With HSEsol, we obtain for PdBe2S3 in P4_2/mmc a calculated lowest direct bandgap of 2.55 eV, a calculated density of 3.96 g/cc and an energy above the lowest-energy combination of other phases of 10 meV/atom. With GGA-PBE, we obtain for VTiGdB6 in Pmma a bulk modulus B_0 of 219 GPa.